{"compound": "Pd6SbTe2", "space_group": "I4mm", "system": "under biaxial strain of -1% in the (001) plane", "method": "GGA-PBEsol", "mean atomic volume [Å^3/atom]": 18.5}
{"compound": "Cd2HgZnS4", "space_group": "R3m", "method": "r²SCAN", "heat of formation [eV/atom]": -0.66}